First-principles data

Calculations on a neutral P vacancy (site 2 of 2) in Al3N2P in Cm (36-atom cell, from the pure elements) with HSE06 (remark: doubtful: it includes the strain energy of another functional's geometry) yield an energy of formation of 1.9 eV. Calculations on a neutral Y-on-Mg antisite (site 1 of 2) in CaMg6Y in P-6m2 (48-atom cell) with r2SCAN yield a mean outward NN displacement Δr around the defect of 0.049 Å and a greatest distance moved by any host atom of 0.133 Å. Calculations on Hf5Fe4Zn in P4/mmm with HSE06 (remark: doubtful: it includes the strain energy of another functional's geometry) yield a formation energy per atom of 0.1 eV atom⁻¹. With HSE06, we obtain for neutral N in an interstitial position (N_i) in K3ZrNb2O9 in P-3m1 (30-atom cell, chemical potentials of the pure elements) (remark: doubtful: it includes the strain energy of another functional's geometry) an energy of formation of 0.4 eV. With PBEsol, we obtain for a neutral Cu-on-Cr antisite in CuCr2O4 in Fd-3m (28-atom cell) (remark: doubtful) a DOS within ~0.4 eV of EF of 0.572 states/eV per atom, a spin polarization P close to the Fermi level of 93.57 %, a total spin moment per cell of 15 μB and a largest local magnetic moment (spin contribution) of 2.273 μB. With r2SCAN, we obtain for a neutral Sn antisite on the As site (SnAs) in Ba2GaSnAs in P-1 (30 atoms/cell) (remark: doubtful: the moment doesn't fit the electron count, so bands are partly filled on this k-mesh) a computed energy gap between occupied and unoccupied states of 0.000 eV. With r2SCAN, we obtain for a Ge dopant on a Bi site (GeBi) in alpha-LiBi (1 of 16 replaced) a DOS within ~0.4 eV of EF of 0.337 states/eV per atom. Calculations on KBiSeTe(11-20) in R3m (8.7 Å thick) with r2SCAN yield a surface formation energy of 0.3 J/m2. Calculations on a Cl dopant on a S site (ClS) in Cu2ZnAsS4 in I-42m (1 of 16 replaced) with r2SCAN yield a unit cell dimension a of 5.347 Å, a lattice parameter c of 10.87 Å, a mean dopant–neighbour distance over the 4 closest atoms of 2.579 Å and a volume change per atom of 0.396 %. In the lab, undoped CuInSe2 (I-42d) shows a band gap of 1.04 eV (298 K). With HSE06, we obtain for Mg substituting for In in chalcopyrite CuInSe2 in I-42d (1 in 8) a computed widest band gap in the vicinity of the Fermi level of 0.952 eV and a computed energy gap between occupied and unoccupied states of 0.000 eV. Calculations on a 2D sheet of LaFI2 in P63/mmc (layer count 4) with HSE06+D3 yield an ionisation energy of 7.1 eV. Calculations on AgCrTiS4 in I212121 with PBEsol+DMFT yield a long-time d-shell moment in the paramagnet (maximum over sites) of 3.132 μB and a highest instantaneous on-site magnetic moment of the d electrons of 3.348 μB. With r2SCAN+D3(BJ)-ATM, we obtain for a vanadium dopant on a Ta site (13-fold site) in a sheet of Ta2S (doped with 25% vanadium) (remark: doubtful: the moment doesn't fit the electron count, so bands are partly filled on this k-mesh) a computed energy gap between occupied and unoccupied states of 0.000 eV. Calculations on a Fe dopant on a Ni site (FeNi) (5-fold site) in Sr2MnNi3Ge4 in C222 (1 of 9 replaced) with PBEsol (remark: doubtful: it relaxed to a cell whose proportions differ from the given one's by over 8%) yield a DOS within ~0.4 eV of EF of 0.669 states/eV per atom, a spin polarization P close to the Fermi level of -5.95 %, a total spin moment per cell of 9.498 μB and a largest local magnetic moment (spin contribution) of 2.837 μB. With HSE06, we obtain for Zn3SSe2(010) in Cc (17.6 Å thick) an ionisation energy of 6.4 eV. Calculations on an As dopant on a N site (AsN) in barium hydride nitride (Ba2NH) in P-3m1 (1 of 9 replaced) with SG4 yield a substitution energy of 0.1 eV. With HSEsol, we obtain for Sc3GaO(10-10) in P63/mmc (21.0 Å thick) a work function of 4.0 eV. With PBEsol, we obtain for Ni4Mn3Fe in I4/mmm a shear modulus (VRH average) of 53.84 GPa, a polycrystalline Young's modulus (Hill) of 143.9 GPa, a maximum zone-centre vibrational frequency of the computational cell of 318.5 cm-1, a Poisson's ratio from the Hill-averaged bulk and shear moduli of 0.337, a longitudinal wave speed cL in a polycrystal of 5.161 km s⁻¹ and a shear sound speed (polycrystalline) of 2.561 km s⁻¹. With HSE06, we obtain for AgAlSiS4 in I-4 a computed widest band gap in the vicinity of the Fermi level of 4.079 eV and a computed energy gap between occupied and unoccupied states of 4.079 eV. With r2SCAN, we obtain for PbSn2HgTe4 in Pmmm (remark: doubtful) a DOS within ~0.4 eV of EF of 0.242 states/eV per atom. With PBEsol, we obtain for NaLiMgZrSe4 in P2/m a volume per atom of 21 A^3/atom. Calculations on the (001) surface of YNbSi in P4/nmm (15.4 Å film) with SCAN+rVV10 yield a computed bandgap of 0.0 eV. Calculations on ruthenium(VI) oxide (RuO3) in P6322 with r2SCAN yield a DOS within ~0.2 eV of EF of 0.398 states/eV per atom. With r2SCAN+D3(BJ), we obtain for a 2D sheet of Nb2WS6 in C2/m (layer count 2) a cleavage energy Ecl of 0.5 J/m2.